formula, case, functional, remark, "Zn 2p3/2 BE (vs. E_vac of the adsorbate-free surface, one-point calibration to experiment) [eV]"
amorphous InGaZnO4 with 6.9 OH per nm², "Zn atom (in HOZn; bonded to O, and to 3 O of the surface) of the adsorbed product of the step O-ZnEt* + H2O → O-Zn(OH)* + C2H6 (earlier: ZnEt2 binds at O-H and loses Et as C2H6), coverage 0.86 per nm²", PBEsol ΔSCF on r2SCAN+rVV10 geometries, "its lab check passed, but had no case like this; one small patch, and a learned potential made the glass; the surface is metastable, as it has a lower form; its calibration, in a metal, may not carry over; the product may have lower forms", 1026.70
hydroxyl-terminated wurtzite ZnO(0001) with bridging OH at a surface density of 5.6 nm⁻², "surface Zn atom (bonded to 3 O, and to Cl of the adsorbate; 1.4 Å below the adsorbate-free surface's top heavy atom) beside intact adsorbed MoO2Cl2, θ = 0.92 nm⁻²", HSE06 ΔSCF on r2SCAN+rVV10 geometries, "its lab check passed, but had no case like this; the slab has an unscreened polarization field; partly dissociated, with a bond stretched by over 18%; the slab's own field lowers the top's lines by roughly 0.2 eV against the substrate's; its calibration, in a metal, may not carry over; a bond of the surface opens", 1024.83